DFT results

## HfZr5Ru4 in P4/mmm, (110) surface, 4.6 Å film
r2SCAN+SOC results
remark: doubtful: it includes the strain energy of another functional's geometry
surface formation energy: 1.90 J/m^2

## V2PtSi2 in P4/mbm, (100) surface, 6.2 Å film
r2SCAN results
surface formation energy: 2.26 J/m^2

## Sr2Ag2Ga (100) surface in C2/c, 10.0 Å thick
HSE06 results
remark: doubtful: it includes the strain energy of another functional's geometry
surface formation energy: 0.53 J/m^2

## NaCuZrTe3 (001) surface in Pnma, 16.3 Å thick
PET-MAD-S 1.6 (machine-learned potential) results
surface formation energy: 0.28 J/m^2

## Mg2Rh3In (100) surface in Cmmm, 11.0 Å thick
PET-OMat-S (machine-learned potential) results
surface formation energy: 1.44 J/m^2

## Cu3ZnAl2 in Imma, (001) surface, 18.8 Å film
r2SCAN results
surface formation energy: 1.10 J/m^2

## Ca2TeCl2 (11-20) surface in P-3m1, 9.0 Å thick
PBEsol results
surface formation energy: 0.46 J/m^2

## RhCo2 (100) surface in P4/nmm, 3.9 Å thick
PBEsol results
surface formation energy: 2.77 J/m^2

## Rb2VF2Cl4 in C2/m, (110) surface, 5.6 Å film
r2SCAN results
surface formation energy: 0.09 J/m^2

## Fe3C-type Pt3Si (100) surface, 13.8 Å thick
HSEsol results
remark: doubtful: it includes the strain energy of another functional's geometry
surface formation energy: 2.03 J/m^2

## wolfram (110) surface in Pm-3n, 4.4 Å thick
PBEsol results
surface formation energy: 3.85 J/m^2
experimental value: W (Im-3m): mean surface energy 2.9 J/m²

## HfPdSb in Pnma, (010) surface, 8.7 Å film
BLYP results
remark: doubtful: it includes the strain energy of another functional's geometry
surface formation energy: 0.56 J/m^2

## Ag5Al3 (100) surface in C2/m, 13.9 Å thick
PET-OMat-S (machine-learned potential) results
surface formation energy: 0.69 J/m^2

## MnP-type ZrTe in Pnma, (110) surface, 10.0 Å film
WC results
remark: doubtful: it includes the strain energy of another functional's geometry
surface formation energy: 1.30 J/m^2

## PdNiTe in Pnma, (010) surface, 9.4 Å film
r2SCAN+rVV10 results
surface formation energy: 1.12 J/m^2

## Ba4SrAu (010) surface in P21/m, 12.5 Å thick
PBEsol results
surface formation energy: 0.38 J/m^2